Calculated properties

When NbRuAs (niobium ruthenium arsenide) in P$\bar{6}$2m is calculated with r²SCAN, the formation energy is -0.49 eV per atom. We ran r²SCAN+rVV10 on CaHg$_2$F$_6$ (calcium mercury fluoride) in I4/mmm and found that its hole mass in the heaviest direction is 8.86 mₑ, its holes' distance to the next band at their edge is 0.00 eV, its electrons' least distance to the next band, among the states near their edge is 2.41 eV and its holes' least distance to the next band, among the states near their edge is 0.00 eV.